Simulation summary

Task: estimate the LAK on r²SCAN geometries result for a Ga atom (bonded to 4 O at 1.82 to 1.90 Å) in amorphous indium-gallium oxide (2:1 In:Ga) (defect-free, quenched sample 1) (remark: such values missed their lab check; a learned potential made the glass).
Answer: ⁷¹Ga quadrupole coupling C_Q (eQV_zz/h) 16.2 MHz